Computed values

tetragonal WO3(001) grown on cubic LaN(100) / r²SCAN+rVV10 / work of separation: 0.909 J/m² / shortest distance across: 2.56 Å / interface dipole: 3.33 eV
Pm-3m KHgF3(110) on P-4m2 AlInP2(112) [zincblende (110)] / r²SCAN+rVV10 / work of separation: 1.80 J/m² / shortest distance across: 1.65 Å / interface dipole: -0.238 eV
CoSi/InGaAs2(001) interface / DFT (r2SCAN) / interface energy: 1.97 J/m²
P63/mmc V2AlC(0001) on Pm-3m BaSnO3(100) / r²SCAN+rVV10 / shortest distance across: 1.91 Å / interface dipole: 1.48 eV
IrO2/GaP(110) interface / r²SCAN with HSE06 band edges (remark: this method failed a lab check: a barrier's change between two contacts on one III–V crystal; this method failed a lab check: a barrier's change between two nitrides or other such compounds on Si or Ge) / electron barrier: 0.284 eV / hole barrier: 1.95 eV
Al/In2AsP(110) interface / r²SCAN with HSE06 band edges (remark: this method failed a lab check: a barrier's change between two contacts on one III–V crystal; this method failed a lab check: a barrier's change between two nitrides or other such compounds on Si or Ge) / electron barrier: -0.123 eV / hole barrier: 0.874 eV
cubic YPt3(100)/orthorhombic SrH2(011) Schottky contact / r²SCAN+rVV10 with HSE06 band edges (remark: this method failed a lab check: a barrier's change between two metals on one substrate) / electron barrier: 1.05 eV / hole barrier: 3.16 eV
hexagonal V2AlC(0001)/PuBr3-type DyCl3(021) Schottky contact / r²SCAN+rVV10 with HSE06 band edges (remark: this method failed a lab check: a barrier's change between two metals on one substrate; 4f levels left out) / electron barrier: 0.346 eV / hole barrier: 4.44 eV